Calculated properties

* amorphous InGaZnO$_{4}$, O atom (bonded to 1 In, 1 Ga and 2 Zn; to 1 Ga and 2 Zn without the defect; 3.61 Å from the defect) at interstitial H (charge -1; as a hydroxyl; nearest metals Ga at 2.3 Å, Ga at 2.5 Å, Zn at 2.8 Å, In at 2.9 Å and In at 3.0 Å): r²SCAN (remark: not checked against measurements; a learned potential made the glass; it may ionize in a larger cell; metals trap two of the electrons, and in HSE06 such forms are almost never as stable as charge +1; includes a lasting rearrangement of the glass; without the cell's charged background, about 0.2 eV higher per unit of positive charge; with the core hole its sign may differ) initial-state O 1s core-level binding energy shift relative to the O average in the defect-free film -0.06 eV, initial-state O 1s core-level binding energy shift relative to the same atom in the defect-free structure 0.61 eV
* amorphous In-Zn oxide (In:Zn = 2:1), O atom (bonded to 3 In and 1 Zn; 3.28 Å from the defect) at interstitial H (charge +1; as a hydroxyl; nearest metals Zn at 2.4 Å, In at 2.7 Å, In at 2.7 Å, Zn at 2.8 Å and In at 2.9 Å): r²SCAN (remark: not checked against measurements; a learned potential made the glass; includes a lasting rearrangement of the glass; without the cell's charged background, about 0.2 eV higher per unit of positive charge; with the core hole its sign may differ) initial-state O 1s core-level binding energy shift relative to the O average in the defect-free film 0.10 eV, initial-state O 1s core-level binding energy shift relative to the same atom in the defect-free structure 0.07 eV
* amorphous In-Ga-Zn-O (In:Ga:Zn = 2:2:1), O atom (bonded to 2 Ga and 1 Zn; 3.62 Å from the defect) at interstitial H (charge +1; as a hydroxyl; nearest metals Ga at 2.3 Å, Zn at 2.5 Å, Zn at 2.9 Å, In at 3.0 Å and In at 3.1 Å): r²SCAN (remark: not checked against measurements; a learned potential made the glass; without the cell's charged background, about 0.2 eV higher per unit of positive charge; with the core hole its sign may differ) initial-state O 1s core-level binding energy shift relative to the O average in the defect-free film 0.13 eV, initial-state O 1s core-level binding energy shift relative to the same atom in the defect-free structure 0.16 eV
* amorphous In-Ga-Zn-O (In:Ga:Zn = 3:1:2), O atom (bonded to 2 In and 1 Zn; to 2 In and 2 Zn without the defect; 3.04 Å from the defect) at interstitial H (charge -1; as H on metal; nearest metals Zn at 1.7 Å, Ga at 1.8 Å, In at 2.6 Å, Ga at 3.2 Å and Zn at 3.2 Å): r²SCAN (remark: not checked against measurements; a learned potential made the glass; usually not the lowest form at this charge; without the cell's charged background, about 0.2 eV higher per unit of positive charge; with the core hole its sign may differ) initial-state O 1s core-level binding energy shift relative to the O average in the defect-free film -0.19 eV, initial-state O 1s core-level binding energy shift relative to the same atom in the defect-free structure -0.16 eV
* amorphous In-Ga-Zn-O (In:Ga:Zn = 1:3:2), O atom (of a hydroxyl; neighbours Zn at 2.04 Å (which has 4 O), In at 2.19 Å (6 O), In at 2.33 Å (5 O); H at 0.986 Å; 0.99 Å from the defect) at interstitial H (charge -1; as a hydroxyl; nearest metals Zn at 2.5 Å, In at 2.7 Å, Ga at 2.8 Å, In at 2.8 Å and In at 3.0 Å): r²SCAN (remark: not checked against measurements; a learned potential made the glass; metals trap two of the electrons, and in HSE06 such forms are almost never as stable as charge +1; includes a lasting rearrangement of the glass; without the cell's charged background, about 0.2 eV higher per unit of positive charge; with the core hole its sign may differ) initial-state O 1s core-level binding energy shift relative to the O average in the defect-free film 0.73 eV, initial-state O 1s core-level binding energy shift relative to the same atom in the defect-free structure 0.84 eV
* amorphous gallium-zinc oxide (1:2 Ga:Zn), O atom (bonded to 2 Ga and 1 Zn; 3.63 Å from the defect) at an O vacancy (charge +2; the missing O was bonded to 2 Ga and 2 Zn; nearest metals Ga at 2.1 Å, Zn at 2.4 Å, Zn at 2.8 Å, Ga at 3.0 Å and Zn at 3.4 Å): r²SCAN (remark: not checked against measurements; a learned potential made the glass; includes a lasting rearrangement of the glass; without the cell's charged background, about 0.2 eV higher per unit of positive charge; with the core hole its sign may differ) initial-state O 1s core-level binding energy shift relative to the O average in the defect-free film -0.16 eV, initial-state O 1s core-level binding energy shift relative to the same atom in the defect-free structure -0.62 eV
* amorphous In-Ga-Zn-O (In:Ga:Zn = 3:1:1), O atom (bonded to 4 In; 2.67 Å from the defect) at an O vacancy (charge +2; the missing O was bonded to 1 In and 3 Zn; nearest metals Zn at 2.2 Å, Zn at 2.6 Å, In at 2.7 Å, Zn at 2.7 Å and Zn at 3.3 Å): r²SCAN (remark: not checked against measurements; a learned potential made the glass; without the cell's charged background, about 0.2 eV higher per unit of positive charge; with the core hole its sign may differ) initial-state O 1s core-level binding energy shift relative to the O average in the defect-free film 0.51 eV, initial-state O 1s core-level binding energy shift relative to the same atom in the defect-free structure 0.15 eV
* amorphous indium-zinc oxide (1:1 In:Zn), O atom (bonded to 4 In; 3.91 Å from the defect) at interstitial H (charge +1; as a hydroxyl; nearest metals Zn at 2.3 Å, Zn at 2.5 Å, In at 2.6 Å, Zn at 2.9 Å and In at 2.9 Å): r²SCAN (remark: not checked against measurements; a learned potential made the glass; without the cell's charged background, about 0.2 eV higher per unit of positive charge; with the core hole its sign may differ) initial-state O 1s core-level binding energy shift relative to the O average in the defect-free film -0.10 eV, initial-state O 1s core-level binding energy shift relative to the same atom in the defect-free structure -0.03 eV